First-principles data

Compound & Case & Method & Remark & Result \\
\hline
clean (001)-oriented monoclinic HfO$_{2}$ surface & F atom (bonded to W, and to Hf of the surface; F-W 2.15 Å, F-surface Hf 2.13 Å) of intact adsorbed WF6, coverage = 0.95/nm2 & HSE06 ΔSCF on r2SCAN+rVV10 geometries & not checked against measurements; the surface is metastable, as it has a lower form; at best metastable, as a reacted form is lower; a bond of the surface opens & core-level F 1s binding-energy shift (relative to F bonded to W in gaseous WF6) -2.24 eV \\
bare (010)-oriented β-Ga$_{2}$O$_{3}$ surface & F atom (in F4Mo; bonded to Mo; F-Mo 1.82 Å) of reacted MoF6 (split into F4Mo (on Ga and O) and 2 × F (on Ga)), coverage = 0.73/nm2 & HSE06 ΔSCF on r2SCAN+rVV10 geometries & not checked against measurements; the surface is metastable, as it has a lower form; other products may be lower; less sure, as electrons probably drifted into a level that the hole pulls down & core-level F 1s binding-energy shift (relative to F bonded to Mo in gaseous MoF6) -1.55 eV \\
AlN(0001), with three F for every four top Al atoms & F atom (bonded to W; F-W 1.83 Å) of intact adsorbed WF6, coverage 1.00 per nm² & PBEsol ΔSCF on r2SCAN+rVV10 geometries & not checked against measurements; the slab has an unscreened polarization field; a bond of the surface opens; less sure, as electrons probably drifted into a level that the hole pulls down & core-level F 1s binding-energy shift (relative to F bonded to W in gaseous WF6) -0.60 eV \\
bare (0001)-oriented β-Si$_{3}$N$_{4}$ surface & F atom (in F3W; bonded to W; one of 2 alike) of the adsorbed product of the step WF5* → WF4* + F* (earlier: WF6 dissociates at its bond to F), coverage = 0.67/nm2 & HSE06 ΔSCF on r2SCAN+rVV10 geometries & not checked against measurements; the surface is metastable, as it has a lower form; the product may have lower forms; less sure, as electrons probably drifted into a level that the hole pulls down & core-level F 1s binding-energy shift (relative to F bonded to W in gaseous WF6) -3.71 eV \\
bare amorphous InGaZnO4 & F atom (in C5HF6O2; bonded to C; one of 6 alike) of reacted hexafluoroacetylacetone (enol) (split into C5HF6O2 (on In and Zn) and H (on O)), coverage 0.86 per nm² & HSE06 ΔSCF on r2SCAN+rVV10 geometries & not checked against measurements; one small patch, and a learned potential made the glass; other products may be lower & core-level F 1s binding-energy shift (relative to F bonded to C in gaseous Hhfac, a mean over 6 such atoms) -0.64 eV \\
fluorite calcium fluoride & complex formed by a F vacancy and Ca-site Na (V$_{F}$–Na$_{Ca}$), charge 0, atom: F with 1 Na at 2.28 Å and 3 Ca at 2.30 Å, 2.3 Å from the defect & r2SCAN ΔSCF & such values missed their lab check, which had only other elements & core-level F 1s binding-energy shift (relative to the perfect crystal) -0.40 eV; initial-state part of the F 1s shift (relative to the perfect crystal) -0.47 eV; final-state (screening) part of the F 1s shift (relative to the perfect crystal) 0.07 eV \\
bare C54-TiSi2(001) & F atom (bonded to Si) of intact adsorbed SiF2, coverage 0.64 per nm² & r2SCAN ΔSCF on r2SCAN+rVV10 geometries & not checked against measurements; the thin slab distorts; the surface is metastable, as it has a lower form; a bond of the surface opens & core-level F 1s binding-energy shift (relative to F bonded to Si in gaseous SiF2, after adding the adsorbate-free surface's work function) -3.46 eV; initial-state part of the F 1s shift (relative to F bonded to Si in gaseous SiF2, after adding the adsorbate-free surface's work function) -0.83 eV; final-state (screening) part of the F 1s shift (relative to F bonded to Si in gaseous SiF2, after adding the adsorbate-free surface's work function) -2.63 eV \\
ZnO(10$\bar{1}$0) (wurtzite, clean surface) & F atom (in F4W; bonded to W, and to Zn of the surface) of the adsorbed product of the step WF5* → WF4* + F* (earlier: WF6 dissociates at its bond to F), coverage = 0.75/nm2 & r2SCAN ΔSCF on r2SCAN+rVV10 geometries & not checked against measurements; the product may have lower forms; less sure, as electrons probably drifted into a level that the hole pulls down & core-level F 1s binding-energy shift (relative to F bonded to W in gaseous WF6) -3.16 eV; final-state (screening) part of the F 1s shift (relative to F bonded to W in gaseous WF6) -1.24 eV \\
Ru(0001), with a quarter layer of O in hcp hollows (2×2) & F atom (in F5W; bonded to W; F-W 1.87 Å) of the adsorbed product of the step WF6 → WF5* + F*, coverage 0.99 per nm² & r2SCAN ΔSCF on r2SCAN+rVV10 geometries & not checked against measurements; the product may have lower forms & core-level F 1s binding-energy shift (relative to F bonded to W in gaseous WF6, after adding the adsorbate-free surface's work function) -4.06 eV; initial-state part of the F 1s shift (relative to F bonded to W in gaseous WF6, after adding the adsorbate-free surface's work function) -1.69 eV; final-state (screening) part of the F 1s shift (relative to F bonded to W in gaseous WF6, after adding the adsorbate-free surface's work function) -2.37 eV \\
alpha-gallium nitride & complex formed by Ga-site In and N-site F (In$_{Ga}$–F$_{N}$), charge +2, atom: F with 3 Ga at 2.17 to 2.26 Å and 1 In at 2.27 Å, part of the defect & HSE06 ΔSCF on r2SCAN geometries & such values missed their lab check, which had only other elements & core-level F 1s binding-energy shift (relative to F on N's site at charge +2) 0.15 eV \\
bare Cu(100) & F atom (bonded to 2 Cu of the surface; one of 2 alike) of reacted NF3 (split into FN (on Cu) and 2 × F (on Cu)), coverage 0.99 per nm² & PBEsol ΔSCF on r2SCAN+rVV10 geometries & not checked against measurements; other products may be lower & core-level F 1s binding-energy shift (relative to F bonded to N in gaseous NF3, after adding the adsorbate-free surface's work function) -7.19 eV \\
pristine molybdenum (110) substrate & F atom (bonded to 3 Mo of the surface; one of 3 alike) of reacted ClF3 (split into Cl (on Mo) and 3 × F (on Mo)), coverage = 0.89/nm2 & PBEsol ΔSCF on r2SCAN+rVV10 geometries & not checked against measurements; other products may be lower & core-level F 1s binding-energy shift (relative to F bonded to Cl in gaseous ClF3, a mean over 3 such atoms, after adding the adsorbate-free surface's work function) -3.71 eV \\
Si$_{0.5}$Ge$_{0.5}$(100)-(2×1):H with one H per dimer atom & F atom (in C4F6; bonded to C; F-C 1.37 Å; one of 3 alike) of reacted hexafluorobutadiene (inserted into a surface Ge-Si bond), coverage = 0.82/nm2 & HSE06 ΔSCF on r2SCAN+rVV10 geometries & not checked against measurements; one random arrangement of the alloy; other products may be lower & core-level F 1s binding-energy shift (relative to F bonded to C in gaseous C4F6, F-C 1.31 Å) -3.50 eV \\
pristine hexagonal La$_{2}$O$_{3}$(0001) & F atom (bonded to 3 La of the surface) of reacted SF6 (split into F4S (on La) and 2 × F (on La)), coverage = 0.83/nm2 & HSE06 ΔSCF on r2SCAN+rVV10 geometries & not checked against measurements; other products may be lower; a little less sure, as it converged slowly & core-level F 1s binding-energy shift (relative to F bonded to S in gaseous SF6) -6.82 eV \\
pristine tungsten (110) substrate & F atom (bonded to W; F-W 1.87 Å) of intact adsorbed WF6, coverage = 0.88/nm2 & PBEsol ΔSCF on r2SCAN+rVV10 geometries & not checked against measurements; at best metastable, as a reacted form is lower; a charge-transfer final state, so the main line may lie higher & core-level F 1s binding-energy shift (relative to F bonded to W in gaseous WF6, after adding the adsorbate-free surface's work function) -4.43 eV \\
clean TiN(100) surface & F atom (in C4F5; bonded to C, and to Ti of the surface) of reacted hexafluorobutadiene (split into C4F5 (on Ti) and F (on Ti)), coverage = 0.86/nm2 & RPBE ΔSCF on r2SCAN+rVV10 geometries & not checked against measurements; other products may be lower & core-level F 1s binding-energy shift (relative to F bonded to C in gaseous C4F6, F-C 1.35 Å, after adding the adsorbate-free surface's work function) -3.55 eV \\
bare Al(111) & F atom (bonded to Al of the surface; one of 2 alike) of reacted hexafluorobutadiene (split into 2 × F (on Al) and C4F4 (on Al)), coverage 0.91 per nm² & RPBE ΔSCF on r2SCAN+rVV10 geometries & not checked against measurements; other products may be lower & core-level F 1s binding-energy shift (relative to F bonded to C in gaseous C4F6, F-C 1.31 Å, after adding the adsorbate-free surface's work function) -6.98 eV \\
gaseous tungsten hexafluoride (WF6) & F atom (bonded to W; one of 6 alike), isolated molecular species & all-electron r2SCAN ΔSCF on r2SCAN+rVV10 geometries & its lab check passed, but lacked some of these elements & core-level F 1s binding-energy shift (relative to F bonded to H in gaseous HF) -0.89 eV \\
amorphous SiO2 with 4.1 Si-CH3 per nm² & F atom (in C4F5; bonded to C; F-C 1.36 Å; one of 4 alike) of reacted hexafluorobutadiene (split into C5H3F5 (with CH3 from the slab, with no bond to the surface) and F (on Si)), coverage 0.69 per nm² & HSE06 ΔSCF on r2SCAN+rVV10 geometries & not checked against measurements; one small patch, and a learned potential made the glass; other products may be lower & core-level F 1s binding-energy shift (relative to F bonded to C in gaseous C4F6, F-C 1.31 Å) -2.64 eV \\
clean InP(110) surface & F atom (bonded to 2 In of the surface; one of 2 alike) of reacted ClF3 (split into Cl (on In and P), 2 × F (on In) and F (on P)), coverage = 0.68/nm2 & r2SCAN ΔSCF on r2SCAN+rVV10 geometries & not checked against measurements; other products may be lower & core-level F 1s binding-energy shift (relative to F bonded to Cl in gaseous ClF3, a mean over 3 such atoms) -4.14 eV; initial-state part of the F 1s shift (relative to F bonded to Cl in gaseous ClF3, a mean over 3 such atoms) -2.12 eV; final-state (screening) part of the F 1s shift (relative to F bonded to Cl in gaseous ClF3, a mean over 3 such atoms) -2.02 eV \\
surface-hydroxylated (0001) α-Al$_{2}$O$_{3}$ (areal density of bridging OH = 15.3 nm⁻²) & F atom (bonded to 2 Al of the surface) of reacted PF5 (split into F4HOP (with OH from the slab, with no bond to the surface) and F (on Al)), coverage = 0.73/nm2 & HSE06 ΔSCF on r2SCAN+rVV10 geometries & not checked against measurements; other products may be lower & core-level F 1s binding-energy shift (relative to F bonded to P in gaseous PF5, a mean over 5 such atoms) -5.49 eV \\
wurtzite beryllium oxide & complex formed by O-site F and Be-site B (F$_{O}$–B$_{Be}$), charge -2, atom: F with 3 Be at 1.54 to 1.73 Å, part of the defect & PBEsol ΔSCF on r2SCAN geometries & such values missed their lab check, which had only other elements & core-level F 1s binding-energy shift (relative to F on O's site at charge +1) -3.32 eV \\
bare bixbyite In2O3(111) & F atom (in F5Mo; bonded to Mo, and to In of the surface; F-Mo 2.07 Å, F-surface In 2.17 Å) of reacted MoF6 (split into F5MoO (with O from the slab, on In) and F (on In)), coverage 0.56 per nm² & PBEsol ΔSCF on r2SCAN+rVV10 geometries & not checked against measurements; other products may be lower & core-level F 1s binding-energy shift (relative to F bonded to Mo in gaseous MoF6) -3.03 eV \\
Si(111) slab with every first-layer Si terminated by a single CH$_{3}$ & F atom (bonded to C of the surface) of reacted XeF2 (split into Xe (with no bond to the surface), CH3F (with CH3 from the slab, with no bond to the surface) and F (on Si)), coverage = 0.87/nm2 & r2SCAN ΔSCF on r2SCAN+rVV10 geometries & not checked against measurements; other products may be lower & core-level F 1s binding-energy shift (relative to F bonded to Xe in gaseous XeF2) 0.01 eV; initial-state part of the F 1s shift (relative to F bonded to Xe in gaseous XeF2) -0.13 eV; final-state (screening) part of the F 1s shift (relative to F bonded to Xe in gaseous XeF2) 0.14 eV \\